DFT results

* (001) titania-II surface [Pbcn], 9.9 Å thick film: GGA-PBE surface formation energy 0.95 J/m^2; vs observed: TiO2 (rutile, P42/mnm): mean surface energy = 2.2 J/m² (anhydrous surface)